First-principles data

At the DFT (PBEsol) level, ScSn2Ge [Cmcm] (remark: doubtful: the cell and its end members may not have kept one structure) shows an energy of mixing from ScGe3 and ScSn3 in the P63/mmc structure of 4.102 meV/atom.